compound; symmetry; system; functional; remark; result
a-Hf0.5Zr0.5O2 on a-SiO2; -; "Si atom (bonded to 4 O at 1.58 to 1.70 Å; 2.3 Å from the defect's centre; 0.9 Å into the amorphous SiO2 from the interface) at interstitial H (charge +1; 1.7 Å into the amorphous SiO2 from the interface) in a stack"; HSE06 ΔSCF; "atoms' shifts narrowly missed their lab check; one small model of the interface; the frozen core made Si's shifts 12% too large in test molecules"; XPS binding-energy shift of Si 2p from the same atom's defect-free value 1.08 eV
HCOOH* → HCOO* + H* on Ru(0001) with 3.1 Me-amd per nm²; -; 1.59 nm² cell, Me-amd: N,N'-dimethylacetamidinate; rev-vdW-DF2; "this method missed its lab check on clean surfaces' barriers; any barrier to entering the layer is left out"; ETS − E(gas-phase reactant) -0.40 eV
monoclinic zirconium dioxide; -; Si_Zr-Ti_Zr associate, charge -1, spin 1/2, about C1 symmetry, nucleus: O with 1 Ti at 2.01 Å and 2 Zr at 2.08 to 2.12 Å, 2.01 Å from the atom with the most spin; DFT-HSE06; -; PAW-sphere p spin population of the atom -0.003 electrons
a-SnO2; -; reaction Sn-O + HCl → Sn-Cl + H-O of one molecule with one Sn-O bond, one bond chosen for product stability, 1.97 Å long, coordination 5 O at the attacked Sn and 2 Sn at the leaving O, angle at that O 142°; PBE0-D3(BJ) on r2SCAN+rVV10 geometries; "a learned potential made the glass; the molecule falls apart with no barrier; the attacked bond doesn't fully break"; computed cell bandgap at the Γ point after the reaction 3.05 eV
*AlClI3 → *AlI3 + *Cl on NiAl(100) (Al-terminated); -; -; rev-vdW-DF2; "this method missed its lab check; an adsorbate has partly split"; barrier height from the adsorbed reactant to the transition state 0.19 eV
molybdenum disilicide (MoSi2); I4/mmm; freestanding 1.19 nm (101) film, 12-atomic-layer slab, Si-terminated on both sides, unrelaxed spacing of 0.99 Å to the subsurface Mo layer, ordered H adlayer (7.4 atoms/nm²) on the top surface, T = 300 K, transport along [010], projected onto atomic spheres; DFT-r2SCAN; -; layer-resolved ballistic conductance fraction (layer 12 from the top, Si plane) 7.7 %
anatase titanium dioxide; -; V_Ti center, M_tot = 0 μ_B at q = -2, M_tot = 1 μ_B at q = -3, metastable state at q = -2; DD-r2SCAN; one charge is never the lowest (negative U); "configuration coordinate displacement ΔQ for the -2/-3 transition 5.18 amu^½ Å; largest atomic displacement between the -2 and -3 charge states 1.06 angstrom"
gaseous RuF(CO); -; name: carbonylfluororuthenium; G0W0@ωB97X-D3(BJ)//ωB97X-D3(BJ); not checked against measurements; "BE of occupied level 7 (levels counted from the highest, degeneracies grouped) 16.5 eV; BE of occupied level 8 (levels counted from the highest, degeneracies grouped) 16.7 eV; BE of occupied level 9 (levels counted from the highest, degeneracies grouped) 19.6 eV; BE of occupied level 10 (levels counted from the highest, degeneracies grouped) 33.3 eV; BE of occupied level 11 (levels counted from the highest, degeneracies grouped) 35.4 eV"
rock-salt MgO with 4 Ca for Mg in 16 formula units; -; one quasi-random cell, stress-free, space group P1, pseudocubic axes a ≤ b ≤ c; DFT (LDA); the same calculation in r2SCAN+rVV10 missed its lab check; a-axis soft-mode frequency 310 1/cm
a-InGaZnO (In:Ga:Zn = 1:3:6); -; Zn atom (bonded to 4 O at 1.96 to 2.07 Å) (the higher in coupling of 2 such), pristine structure from quench run 8; r2SCAN with semicore states; "such values missed their lab check; a learned potential made the glass"; ⁶⁷Zn quadrupole coupling constant (C_Q) 16.9 MHz
TaN; P-6m2; Ga migration by the vacancy mechanism, on N's site, paired with a vacancy of N; RPBE on r2SCAN geometries; "not checked against measurements; activation energies built on it missed their lab check"; "activation energy for migration within the (001) plane 3.76 eV; upper limit on the migration energy for diffusion in all three dimensions 5.49 eV; peak energy of the highest impurity–vacancy exchange step, measured from the most strongly bound impurity–vacancy pair 2.24 eV"
amorphous oxide of In and Ga in the atomic ratio 1:2; -; "In atom (bonded to 6 O; to 5 O without the defect; 3.37 Å from the defect) at an O vacancy (charge +2; the missing O was bonded to 3 Ga; nearest metals Ga at 2.1 Å, Ga at 2.4 Å, Ga at 2.5 Å, In at 3.2 Å and Ga at 3.3 Å)"; HSE06 on r2SCAN geometries; "such values missed their lab check, which had only other elements; a learned potential made the glass"; indium-115 quadrupolar coupling C_Q -121 MHz